{"formula": "Ge7Si25", "sg": "P1", "case": "substitutional indium impurity at the germanium site (In_Ge), site 1a at 1.0 0.99 0.25", "xc": "r2SCAN with HSE06 band edges", "(0/−) thermodynamic transition level above the valence band edge [eV]": 0.03, "(0/−) thermodynamic transition level below the conduction band edge [eV]": 1.03}
{"formula": "Zr4Co2In5", "sg": "P2/m", "case": "(001) surface, ending in In over In and Zr and, on the other side, ending in In over Zr", "xc": "DFT (r2SCAN)", "mean surface energy γ [J m-2]": 1.30, "average of the principal surface stresses (mean of both faces, tension positive) [N/m]": 1.0}